DFT results

CuI$_2$O$_6$ (P2$_1$) by r²SCAN+rVV10 -> maximum local moment m$_{max}$ 0.69 Bohr magnetons, spontaneous magnetization 0.00 T, lowest energy among non-FM spin configurations, referenced to FM -2 meV per magnetic atom
TiAgKF$_7$ (P2$_1$) by r²SCAN+U -> maximum local moment m$_{max}$ 0.44 Bohr magnetons, spontaneous magnetization 0.00 T, lowest energy among non-FM spin configurations, referenced to FM -67 meV per magnetic atom
Co$_5$O$_{12}$As$_2$ (P$\bar{1}$) by r²SCAN+U -> maximum local moment m$_{max}$ 2.54 Bohr magnetons, spontaneous magnetization 0.00 T, lowest energy among non-FM spin configurations, referenced to FM -18 meV per magnetic atom
Co$_2$MnScGe$_2$ (Pmn2$_1$) by DFT (r2SCAN) -> maximum local moment m$_{max}$ 3.86 Bohr magnetons, spontaneous magnetization 0.00 T, abs((N_↑ − N_↓)/(N_↑ + N_↓)) at E$_F$ 0.0 %, lowest energy among non-FM spin configurations, referenced to FM -9 meV per magnetic atom
AlV$_3$ (Pm$\bar{3}$n) by DFT (PBE) -> maximum local moment m$_{max}$ 0.22 Bohr magnetons, spontaneous magnetization 0.20 T, abs((N_↑ − N_↓)/(N_↑ + N_↓)) at E$_F$ 17 %, lowest energy among non-FM spin configurations, referenced to FM 1.7 meV per magnetic atom
WMgF$_6$ (R$\bar{3}$) by r²SCAN+U -> maximum local moment m$_{max}$ 0.96 Bohr magnetons, spontaneous magnetization 0.22 T, lowest energy among non-FM spin configurations, referenced to FM 0.0 meV per magnetic atom
Ni$_3$V$_2$Ta$_4$Si$_3$ (Amm2) by DFT (r2SCAN) (remark: the magnetic order is undecided) -> maximum local moment m$_{max}$ 0.35 Bohr magnetons, spontaneous magnetization 0.00 T, abs((N_↑ − N_↓)/(N_↑ + N_↓)) at E$_F$ 0.0 %, lowest energy among non-FM spin configurations, referenced to FM -1.1 meV per magnetic atom
UIrSi (Pnma) by DFT (PBEsol) (remark: the magnetic order is undecided) -> maximum local moment m$_{max}$ 0.60 Bohr magnetons, spontaneous magnetization 0.00 T, abs((N_↑ − N_↓)/(N_↑ + N_↓)) at E$_F$ 0.0 %, lowest energy among non-FM spin configurations, referenced to FM -4 meV per magnetic atom
Na2TlFe3O6 (P1) by DFT (r2SCAN) -> maximum local moment m$_{max}$ 3.55 Bohr magnetons, spontaneous magnetization 0.00 T, lowest energy among non-FM spin configurations, referenced to FM -364 meV per magnetic atom
LiNi2F5 (P-1) by DFT (PBE) -> maximum local moment m$_{max}$ 1.63 Bohr magnetons, spontaneous magnetization 0.27 T, lowest energy among non-FM spin configurations, referenced to FM -36 meV per magnetic atom
VKCl$_3$ (Pnma) by r²SCAN+U+rVV10 -> maximum local moment m$_{max}$ 2.50 Bohr magnetons, spontaneous magnetization 0.00 T, lowest energy among non-FM spin configurations, referenced to FM -18 meV per magnetic atom
Ni2UO6 (P312) by DFT (r2SCAN) -> maximum local moment m$_{max}$ 1.39 Bohr magnetons, spontaneous magnetization 0.24 T, lowest energy among non-FM spin configurations, referenced to FM 19 meV per magnetic atom